{"formula": "NiPd on amorphous HfO2", "xc": "DFT (r2SCAN)", "remark": "a learned potential made the glass", "work function of the parted electrode [eV]": 4.602, "unrelaxed work of separation [J/m²]": 1.593}
{"formula": "largely disordered Al3Be electrode on a-ZrO2, with 7 interfacial O atoms per nm²", "xc": "DFT (r2SCAN)", "remark": "a learned potential made the glass", "work function of the parted electrode [eV]": 4.294}
{"formula": "Y3In electrode on a-HfO2", "xc": "DFT (r2SCAN)", "remark": "a learned potential made the glass", "work function of the parted electrode [eV]": 2.993}
{"formula": "crystalline AlTi electrode on a-Al2O3, with 4.5 interfacial O atoms per nm²", "xc": "DFT (r2SCAN)", "remark": "a learned potential made the glass", "work function of the parted electrode [eV]": 4.095, "unrelaxed work of separation [J/m²]": 1.985}
{"formula": "crystalline Hf3AlN4 on amorphous ZrO2 with 4.5 O/nm² between them", "xc": "DFT (r2SCAN)", "remark": "a learned potential made the glass", "work function of the parted electrode [eV]": 5.359}
{"formula": "largely disordered Ru3Lu electrode on a-ZrO2, with 4.5 interfacial O atoms per nm²", "xc": "DFT (r2SCAN)", "remark": "a learned potential made the glass", "work function of the parted electrode [eV]": 3.983}
{"formula": "crystalline NbTaN2 electrode on a-HfSiO4, with 2 interfacial O atoms per nm²", "xc": "DFT (r2SCAN)", "remark": "a learned potential made the glass", "work function of the parted electrode [eV]": 4.854, "unrelaxed work of separation [J/m²]": 2.777}
{"formula": "Cd3La electrode on a-Al2O3", "xc": "DFT (r2SCAN)", "remark": "a learned potential made the glass", "work function of the parted electrode [eV]": 2.732, "unrelaxed work of separation [J/m²]": 1.972}
{"formula": "largely disordered ScZn on amorphous ZrO2 with 2 O/nm² between them", "xc": "DFT (r2SCAN)", "remark": "a learned potential made the glass", "work function of the parted electrode [eV]": 3.244, "unrelaxed work of separation [J/m²]": 4.702}
{"formula": "largely disordered Zn3Zr electrode on a-ZrO2, with 4.5 interfacial O atoms per nm²", "xc": "DFT (r2SCAN)", "remark": "a learned potential made the glass", "work function of the parted electrode [eV]": 4.605}
{"formula": "AlSi electrode on a-Al2O3", "xc": "DFT (r2SCAN)", "remark": "a learned potential made the glass", "work function of the parted electrode [eV]": 4.231, "unrelaxed work of separation [J/m²]": 2.043}
{"formula": "largely disordered PdZr electrode on a-ZrO2, with 2 interfacial O atoms per nm²", "xc": "DFT (r2SCAN)", "remark": "a learned potential made the glass", "work function of the parted electrode [eV]": 3.624, "unrelaxed work of separation [J/m²]": 3.740}
{"formula": "crystalline Ir3Be electrode on a-ZrO2", "xc": "DFT (r2SCAN)", "remark": "a learned potential made the glass", "work function of the parted electrode [eV]": 4.993, "unrelaxed work of separation [J/m²]": 2.357}
{"formula": "Sr3Ir electrode on a-Al2O3", "xc": "DFT (r2SCAN)", "remark": "a learned potential made the glass", "work function of the parted electrode [eV]": 2.527}
{"formula": "WZn electrode on a-Al2O3", "xc": "DFT (r2SCAN)", "remark": "a learned potential made the glass", "work function of the parted electrode [eV]": 4.055, "unrelaxed work of separation [J/m²]": 1.129}
{"formula": "crystalline Zr3TiN4 on amorphous HfO2 with 7 O/nm² between them", "xc": "DFT (r2SCAN)", "remark": "a learned potential made the glass", "work function of the parted electrode [eV]": 5.013}
{"formula": "CrW electrode on a-ZrO2", "xc": "DFT (r2SCAN)", "remark": "a learned potential made the glass", "work function of the parted electrode [eV]": 4.277, "unrelaxed work of separation [J/m²]": 3.159}
{"formula": "Y on amorphous HfSiO4", "xc": "DFT (r2SCAN)", "remark": "a learned potential made the glass", "work function of the parted electrode [eV]": 2.891}
{"formula": "Ir3Ta on amorphous HfSiO4", "xc": "DFT (r2SCAN)", "remark": "a learned potential made the glass", "work function of the parted electrode [eV]": 4.598, "unrelaxed work of separation [J/m²]": 1.699}
{"formula": "Ti3Ir electrode on a-ZrO2", "xc": "DFT (r2SCAN)", "remark": "a learned potential made the glass", "work function of the parted electrode [eV]": 3.607, "unrelaxed work of separation [J/m²]": 4.511}
{"formula": "Bi3Ta electrode on a-ZrO2", "xc": "DFT (r2SCAN)", "remark": "a learned potential made the glass", "work function of the parted electrode [eV]": 4.049, "unrelaxed work of separation [J/m²]": 0.498}
{"formula": "Sb on amorphous HfO2", "xc": "DFT (r2SCAN)", "remark": "a learned potential made the glass", "work function of the parted electrode [eV]": 4.382, "unrelaxed work of separation [J/m²]": 0.334}
{"formula": "FeMg electrode on a-Al2O3", "xc": "DFT (r2SCAN)", "remark": "a learned potential made the glass", "work function of the parted electrode [eV]": 3.451, "unrelaxed work of separation [J/m²]": 1.482}
{"formula": "crystalline HfTi electrode on a-Al2O3, with 2 interfacial O atoms per nm²", "xc": "DFT (r2SCAN)", "remark": "a learned potential made the glass", "work function of the parted electrode [eV]": 4.025, "unrelaxed work of separation [J/m²]": 3.280}